Simulation summary

| Compound | Symmetry | System | Functional | Calculated band gap [eV] | measured |
|---|---|---|---|---|---|
| orthorhombic Ta4VW | Pmmm | m/n superlattice, m = 2, n = 2 | HSE06 | 0.00 | - |
| hexagonal YSiGe | P6/mmm | m/n superlattice, m = 2, n = 2 | r²SCAN+D3(BJ)+SOC | 0.00 | - |
| rhombohedral NaTaO3 | R3c | - | PBEsol | 2.80 | NaTaO3 (orthorhombic perovskite, Pnma): band gap 4.0 eV |
| hexagonal HfZrCu2Ga2 | P-6m2 | m/n superlattice, m = 2, n = 2 | HSE06 | 0.00 | - |